First-principles data

α-cristobalite SiO2(101) slab bearing 4.9 single silanols (≡Si-OH) per square nanometer of surface, band of the Si-O stretch of OH bonded to Si (mixed with the motion of the slab's own bonds; the higher in wavenumber of 2 such; 2 modes per cell) at the reacting site after the step O-SiMe3* + ZrCl4 → O-ZrCl3* + SiMe3Cl (earlier: SiMe3(NMe2) binds at O-H and loses NMe2 as HNMe2), 1.6 nm² cell by r2SCAN+rVV10 (remark: such values missed their lab check in r2SCAN+rVV10; the product may have lower forms) => intensity-weighted mean harmonic frequency 983 cm⁻¹, harmonic vibrational frequency upon H-to-D isotopic substitution 960 cm⁻¹